Formula & Symmetry & Case & Method & Result \\
\hline
(10-10)-oriented LaCoSeO6 surface & No. 149 & terminated by LaO2 over Se, from the bulk band edges & HSE06 & electron affinity 0.9 eV \\
SrCuTe0.733S0.267F & No. 129 & random substitutional alloy & r²SCAN & formation energy -2.2 eV/atom \\